Within GGA-PBEsol, Hf4Si3Ge in P2/m is found to have a mean distance from the Hf site to its 12 nearest neighbours of 2.930 Å.